First-principles data

With CHGNet 0.3.0 (machine-learned potential), we obtain for InAlNSb in #156 a volume of 21.8 Å³ per atom.